When the (0001) face of W₂MoSe₆ in P3m1 (terminated by Se over W, Se, Se and Mo, from the bulk band edges) is calculated with r2SCAN+rVV10, the IP is 5.09 eV. We ran r²SCAN on the (010) face of Cu₆Zn₃Sn₃Se₄S₈ in Cm (terminated by Zn₃Sn₃Se₄S₂ over Cu₆S₆, from the bulk band edges) and found that its IP is 5.35 eV. When the (110) face of normal spinel Mg₂TiO₄ (terminated by half a layer of MgO₂ over MgTiO₂, from the bulk band edges) is calculated with r²SCAN, the IP is 7.32 eV. As measured, SnO (P4/nmm) has an ionisation energy of 4.65 eV (film, p-type, measured in air, photoelectron spectroscopy in air). When the (110) face of SnO in Cmce (terminated by O over Sn, pattern: 2 of 2 that end so, from the bulk band edges) is calculated with r2SCAN+rVV10, the IP is 5.05 eV.